Simulation summary

Formula  Symmetry  Method  Calculated minimum direct energy gap [eV]  Bandgap calculated with spin–orbit coupling (SOC) [eV]
ZnCdTe$_{2}$  I-42d  hybrid DFT (HSE06)  1.88  1.59